Simulation summary

With r²SCAN+D3(BJ), we obtain for ordered WS0.5Se1.5 (#156) (+0.75% uniaxial deformation along [1-100]) an average transverse strain of -0.135 %.
With GGA-PBE, we obtain for InGaSb2 (P3m1) (-3% uniaxial strain along [1-100]) an average transverse strain of 0.766 %.
Calculations on Ga2PBi (R3m) (-1% uniaxial strain along [0001]) with GGA-PBE yield an average transverse strain of 0.239 %.
With GGA-PBE, we obtain for ordered Zr0.5Ti0.5N (#123) (+1% uniaxial deformation along [001]) an average transverse strain of -0.199 %.
Calculations on HfSeTe (#156) (+3% uniaxial deformation along [11-20]) with PBE+D3(BJ) yield an average transverse strain of -0.555 %.
Calculations on RbAgGeF6 (#156) (+0.8% uniaxial deformation along [0001]) with GGA-PBE yield an average transverse strain of -0.124 %.
With GGA-PBE, we obtain for Mn3Co3Pt2 (P-4m2) (-0.5% uniaxial strain along [001]) an average transverse strain of 0.178 %.
With PBE+D3(BJ), we obtain for BiVS4 (#187) (+0.8% uniaxial deformation along [11-20]) an average transverse strain of -0.312 %.
Calculations on CoSe (P63/mmc) (-1.2% uniaxial strain along [0001]) with GGA-PBEsol yield an average transverse strain of 0.374 %.
With GGA-PBEsol, we obtain for gadolinium cuprate (#139) (-0.5% uniaxial deformation along [110]) an average transverse strain of 0.114 %.
With r²SCAN, we obtain for Ba3Sn2 (#96) (-0.5% uniaxial deformation along [001]) an average transverse strain of 0.143 %.
Calculations on wurtzite GaSb (P63mc) (+2.4% uniaxial strain along [11-20]) with GGA-PBEsol yield an average transverse strain of -0.564 %.